Simulation summary

According to r2SCAN, TaMoCo2 intermetallic in P21/m has an atomic volume of 13.3 Å³/atom. According to HSE06, Sc2IrCu intermetallic in Fm-3m has an atomic volume of 16.8 Å³/atom.